First-principles data

Task: estimate the r2SCAN result for Co (space group P63/mmc) (in shear on (0001) along [2-1-10], other stresses relaxed) (remark: not checked against measurements; this functional wrongly puts hcp cobalt above fcc, which may make its peak early; in PBEsol an instability sets in before the peak).
Answer: engineering shear strain at peak shear stress 10.5 %

Task: estimate the r2SCAN+rVV10 result for MoS2 (space group P63/mmc) (polytype 2H, shear plane (0001), shear direction [2-1-10], other σij = 0) (remark: not checked against measurements).
Answer: engineering shear strain at peak shear stress 7.0 %

Task: estimate the RPBE result for Be (space group P63/mmc) (pure shear stress on the (10-10) plane in the [-12-10] direction) (remark: not checked against measurements).
Answer: engineering shear strain at peak shear stress 15.7 %